Simulation summary

[r2SCAN+U] Na₂SrUBr₈ (#10): local magnetic moment on U = 1.96 Bohr magnetons
[r2SCAN+rVV10 shifted to the HSE06 gap] ordered Cs₀.₅Li₀.₅PmS₂ (#63): na(589 nm) = 2.41, nb(589 nm) = 2.35, refractive index along the c axis at 589 nm = 2.38
[r2SCAN] Nb₃Pd (#65): shear modulus μ = 59.8 GPa, Young's modulus = 162 GPa, Poisson's ratio = 0.36, density ρ = 9.35 g/cm3, bulk modulus under hydrostatic loading = 187 GPa, universal elastic anisotropy (AU) = 0.36
[r2SCAN + spin-orbit coupling] SrCoN₃ (#12): orbital contribution to the Co magnetic moment with spins oriented along [1 0.02 −0.63] = 0.027 Bohr magnetons, Co orbital magnetic moment (spin quantization axis along b) = 0.021 Bohr magnetons
[r2SCAN] TaFe₄Al (#216): magnitude of the Ta spin magnetic moment with spin-orbit coupling = 0.70 Bohr magnetons, magnitude of the Fe spin magnetic moment with spin-orbit coupling = 2.27 Bohr magnetons, total spin magnetization with SOC = 7.61 μB per formula unit
[r2SCAN+rVV10] Ba8GeN2 (C2/m): Ba 5p PDOS per atom integrated over occupied states = 6.0, normalized first moment of the occupied Ba 5p projected density of states about EF = -14.11 eV, Ge 4s PDOS per atom integrated over occupied states = 1.8, normalized first moment of the occupied Ge 4s projected density of states about EF = -7.20 eV, Ge 4p PDOS per atom integrated over occupied states = 4.0, normalized first moment of the occupied Ge 4p projected density of states about EF = -0.86 eV
[r2SCAN+U] Sr16V8O31 (P1): ⟨V_Bader⟩(Sr) = 16.4 Å3, ⟨V_Bader⟩(V) = 7.2 Å3, ⟨V_Bader⟩(O) = 13.8 Å3
[r2SCAN+rVV10] chalcopyrite MgGeSb₂: Ge 4s PDOS per atom integrated over occupied states = 1.4, VBM-referenced center of mass of the occupied Ge 4s partial DOS = -9.21 eV, Ge 4p PDOS per atom integrated over occupied states = 2.6, Sb 5s PDOS per atom integrated over occupied states = 1.7, VBM-referenced center of mass of the occupied Sb 5s partial DOS = -9.14 eV, Sb 5p PDOS per atom integrated over occupied states = 3.8